Computed values

* aqueous cleavage of the Si-O bond of Si(OH)2-O in the ring Si(OH)2O(SiH2O) (a cluster model of strained SiO2) by water, neat H₂O, associative path, 3 added explicit H₂O: ωB97M-V/SMD//B3LYP-D4 (remark: this method missed its lab check) Gibbs free energy of the reactant complex relative to the separated reactants at 25 °C 9.3 kJ/mol, first transition-state free energy referenced to the reactants at infinite separation (silicon–oxygen bond formation, 25 °C) 20.6 kJ/mol, free energy of intermediate 1 (adduct) at 25 °C with respect to the separated reactants 3.2 kJ/mol, Gibbs energy ΔG of the 2nd intermediate (addition complex) relative to the infinitely separated reactants at 25 °C 20.7 kJ/mol, Gibbs free energy of TS3 (Si-O bond cleavage) relative to the separated reactants at 25 °C 31.3 kJ/mol, Gibbs free energy change from the separated reactants to the product complex at 25 °C -87.1 kJ/mol
* SiF3-OAs(OH)2 + HF2⁻ reaction in water (Si–O cleavage, cluster model of arsenic-doped oxide), associative pathway, 3 additional explicit waters, etchant concentration 1 mol/L: ωB97M-V/C-PCM//B3LYP-D4 (remark: this method missed its lab check) Gibbs free energy of the reactant complex relative to the separated reactants at 25 °C 16.0 kJ/mol, relative Gibbs energy of TS1 (Si-O bond forming and H transfer, 25 °C, separated reactants taken as zero) 16.0 kJ/mol, free energy of intermediate 1 (adduct) at 25 °C with respect to the separated reactants -1.3 kJ/mol, ΔG‡ of TS2 (Si–F bond making with H transfer, 25 °C) measured from the separated reactants 25.1 kJ/mol, Gibbs energy ΔG of the 2nd intermediate (addition complex) relative to the infinitely separated reactants at 25 °C -24.9 kJ/mol, Gibbs free energy of TS3 (Si-O bond cleavage) relative to the separated reactants at 25 °C -4.8 kJ/mol